According to r²SCANh, triclinic Mo6O24Zn7 [#2] has a largest local moment of 0.41 μB, a Js of 0.00 T and an energy gain of the FM state over the most stable alternative spin configuration of -11 meV per magnetic atom.
At the DFT (r2SCAN) level, monoclinic Ir3NiSi2 [#11] shows a mean E_vac for a set of vacancies of 0.86 eV.
According to BEEF-vdW, on RPBE's structures, the (100) surface of Fe3Co4Ga [P4/mmm] (slab: large) has a H2O adsorption energy (BEEF-vdW) of -0.36 eV, a NH3 adsorption energy (BEEF-vdW) of -0.69 eV and a ΔΔE_ads(H2O − NH3) calculated with BEEF-vdW of 0.33 eV.
According to the study of a defect (r²SCAN+rVV10, against HSE06's band edges, with one trapped carrier's self-interaction removed), As substituting for Se in rhombohedral Mg2SeTe [#160] has an E_form (mid-gap Fermi level, growth conditions favoring the defect) of 0.62 eV.